Computed values

With WC, we obtain for the (110) facet of L10 FeNi (8.7 Å thick layer) (remark: doubtful: it includes the strain energy of another functional's geometry) a surface energy γ of 2.7 J/m2.

With MACE-MPA-0 (machine-learned potential), we obtain for the (11-20) surface of TaWN2 [P3m1] (7.5 Å film) a surface energy γ of 1.0 J/m2.